First-principles data

| formula | space group | theory | result |
|---|---|---|---|
| C14 Ta2Ni3Si | - | r²SCAN | average Bader charge of Ta 1.02 e; average Bader charge of Ni -0.60 e; average Bader charge of Si -0.25 e |
| Ni2RhTe3 | P2_1/m | r2SCAN+rVV10 | average Bader charge of Ni 0.07 e; average Bader charge of Rh -0.19 e; average Bader charge of Te 0.02 e |
| Cs2RbCoF6 | Immm | r2SCAN+U | average Bader charge of Cs 0.93 e; average Bader charge of Rb 0.90 e; average Bader charge of Co 1.99 e; average Bader charge of F -0.79 e |
| Ti6Pt5Zn | C2/m | r²SCAN | average Bader charge of Ti 1.35 e; average Bader charge of Pt -1.54 e; average Bader charge of Zn -0.39 e |